When the gas-phase dissociative ionization e⁻ + NbO(OMe) → NbO⁺ + OCH3 + 2 e⁻ is calculated with B2GP-PLYP-D3(BJ)//ωB97X-D3(BJ) (remark: not checked against measurements), the 0 K thermochemical limit for the reaction is 11.37 eV.

When the gas-phase ion-pair formation e⁻ + AlMe2(NH2) → AlMe(NH2)⁺ + CH3⁻ + e⁻ is calculated with PBE0-D3(BJ)//ωB97X-D3(BJ) (remark: not checked against measurements), the 0 K thermochemical limit for the reaction is 9.96 eV.

When the gas-phase dissociative ionization e⁻ + SiCl2(OH2) → SiCl2 + H2O⁺ + 2 e⁻ is calculated with CCSD(T)//ωB97X-D3(BJ) (remark: not checked against measurements), the 0 K thermochemical limit for the reaction is 12.94 eV.

When the gas-phase dissociative electron attachment e⁻ + FeBr(CO) → FeBr⁻ + CO is calculated with B2GP-PLYP-D3(BJ)//ωB97X-D3(BJ) (remark: not checked against measurements), the 0 K thermochemical limit for the reaction is 0.32 eV.

When the gas-phase DI process e⁻ + GeH₃(OH) → 2e⁻ + GeH₃⁺ + OH is calculated with r2SCAN-D4//ωB97X-D3(BJ) (remark: not checked against measurements), the 0 K thermochemical limit for the reaction is 12.22 eV.

We ran PBE0-D3(BJ)//ωB97X-D3(BJ) on CaI⁺ formation from gas-phase CaI₂ (e⁻ + CaI₂ → CaI⁺ + I + 2e⁻) (remark: not checked against measurements) and found that its 0 K thermochemical limit for the reaction is 9.61 eV.

When the gas-phase dissociative electron attachment e⁻ + EtCOOH → CH3CH2CO + OH⁻ (parent molecule: propionic acid) is calculated with ωB97M-V//ωB97X-D3(BJ) (remark: not checked against measurements), the 0 K thermochemical limit for the reaction is 2.96 eV.

We ran PBE0-D3(BJ)//ωB97X-D3(BJ) on the gas-phase dissociative ionization e⁻ + GaMe2(nBu) → GaMe2 + nBu⁺ (rearranged) + 2 e⁻ (remark: not checked against measurements) and found that its 0 K thermochemical limit for the reaction is 9.97 eV.

When the EI fragmentation Sb(SH)₂ + e⁻ → [SH]⁺ + Sb(SH) + 2e⁻ (gas phase) is calculated with B2GP-PLYP-D3(BJ)//ωB97X-D3(BJ) (remark: not checked against measurements), the 0 K thermochemical limit for the reaction is 12.72 eV.

When Cl⁺ fragment ion production via e⁻ + Zn(SiCl₃)Cl → Zn(SiCl₃) + Cl⁺ + 2e⁻ in the gas phase is calculated with B2GP-PLYP-D3(BJ)//ωB97X-D3(BJ) (remark: not checked against measurements), the 0 K thermochemical limit for the reaction is 17.30 eV.

When the gas-phase DI process e⁻ + B(CF₃)₂ → 2e⁻ + B(CF₃)⁺ + CF₃ is calculated with B2GP-PLYP-D3(BJ)//ωB97X-D3(BJ) (remark: not checked against measurements), the 0 K thermochemical limit for the reaction is 13.37 eV.

When the gas-phase dissociative ionization e⁻ + GeH2(NMe3) → GeH2 + NMe3⁺ + 2 e⁻ is calculated with CCSD(T)//ωB97X-D3(BJ) (remark: not checked against measurements), the 0 K thermochemical limit for the reaction is 9.06 eV.

We ran PBE0-D3(BJ)//ωB97X-D3(BJ) on the gas-phase dissociative electron attachment e⁻ + AgO → Ag⁻ + O (remark: not checked against measurements) and found that its 0 K thermochemical limit for the reaction is 0.79 eV.

When the process e⁻ + IrH(PF₃) → IrH + PF₃⁻ (dissociative attachment, gas phase) is calculated with B2GP-PLYP-D3(BJ)//ωB97X-D3(BJ) (remark: not checked against measurements; includes a large, rough spin-orbit shift), the 0 K thermochemical limit for the reaction is 2.89 eV.

We ran r2SCAN-D4//ωB97X-D3(BJ) on the gas-phase ion-pair formation e⁻ + Ru(chd)(CO)3 → Ru(chd)(CO)2⁻ + CO⁺ + e⁻ (chd: 1,3-cyclohexadiene) (remark: not checked against measurements) and found that its 0 K thermochemical limit for the reaction is 14.36 eV.

When GaBr⁺ formation from gas-phase GaClBr (e⁻ + GaClBr → GaBr⁺ + Cl + 2e⁻) is calculated with B2GP-PLYP-D3(BJ)//ωB97X-D3(BJ) (remark: not checked against measurements), the 0 K thermochemical limit for the reaction is 11.60 eV.